Simulation summary

Compound & Symmetry & Case & Functional & Remark & Result \\
\hline
Co1 Ir6 Si7 & No. 123 & - & DFT-r2SCAN & - & volume 12.7 Å³/atom \\
Hf1 Mo2 O10 Sn1 & No. 2 & - & DD-RSH-CAM & - & computed smallest direct gap 6.004 eV \\
NaAgTa2N4 & P1 & - & MGGAC & - & computed band gap 2.09 eV \\
Ti2PtPdGa2 & P-6m2 & - & DFT-PBEsol & - & bulk modulus 170 GPa \\
C5H4F2OS2 & C2/c & +1.5% biaxial strain in the (100) plane & RS-DDH & - & computed band gap 6.41 eV \\
ordered Co2Ge0.5Si0.5 & No. 123 & - & PET-OMat-S (machine-learned potential) & - & energy of formation -0.06 eV/atom \\
Cu1 Sb2 Sn1 & No. 122 & - & DFT-PBEsol & - & density of states within about 0.2 eV of the Fermi level 0.509 states/eV per atom \\
Li4CdN2 & C2/m & - & MN15-L & doubtful & mean electron mass 0.61 m_e \\